DFT results

C4H6N4O3Se2 (P-1) | HSE06+D3(BJ) | cell volume per atom: 11.3 Å^3/atom
YLaO3 (P-6m2), -1.6% isotropic strain within the (0001) plane | MACE-MPA-0+D3(BJ) (machine-learned potential) | cell volume per atom: 20.1 Å^3/atom
epsilon-Co (P4132) | HSE06 | theoretical bandgap: 0.00 eV; vs experimental value: Co (P63/mmc): band gap 0 eV (a metal, no gap)
Zr2Sr2N5 (P4/mmm) | MACE-MPA-0 (machine-learned potential) | E_form: -0.77 eV atom⁻¹
CH2Br2 (C2/c) | evGW0@r²SCAN | theoretical minimum direct band gap: 7.658 eV
In2MgSe4 (I-4) | mBEEF (remark: doubtful: it includes the strain energy of another functional's geometry) | energy relative to the R-3m phase: -10.35 meV/atom
VZrTiS6 (P3m1) | r²SCAN+rVV10 (remark: doubtful: it includes the strain energy of another functional's geometry) | E_form: -1.45 eV atom⁻¹
BiZnPTe (R-3m) | rev-vdW-DF2 | cell volume per atom: 26.1 Å^3/atom